Task: estimate the RPBE result for O diffusion along the (20-21)[1-210] symmetric tilt grain boundary in hcp Ru (remark: the same calculation in r2SCAN missed its lab check).
Answer: migration barrier of the interstitial O (along [1-210]) 0.89 eV and migration barrier of the interstitial O (along [10-1-4]) 1.94 eV